Calculated properties

r2SCAN+rVV10 run on rhombohedral K₂CaGeCl₆ in R3 finished: atomic volume = 28.1 Å3/atom
r2SCAN+rVV10 run on Sr6As3F in Cmc21 finished: atomic volume = 32.9 Å3/atom
r2SCAN meta-GGA run on tetragonal TlEuMo₂O₈ in P4/nnc finished: atomic volume = 15.5 Å3/atom
r2SCAN meta-GGA run on tetragonal La₂MgPd₃As₄ in P4̄m2 finished: atomic volume = 20.3 Å3/atom
r2SCAN meta-GGA run on rhombohedral Ni₃Zn₂P in R3̄m finished: atomic volume = 11.8 Å3/atom
r2SCAN meta-GGA run on cubic Sc₆Ni₁₃Ga₄ in Im3̄m finished: atomic volume = 13.8 Å3/atom
r2SCAN meta-GGA run on tetragonal RbLi₂AsS₄ in I4̄2m finished: atomic volume = 23.6 Å3/atom
r2SCAN meta-GGA run on orthorhombic Na₂MgF₄ in Pbam finished: atomic volume = 11.7 Å3/atom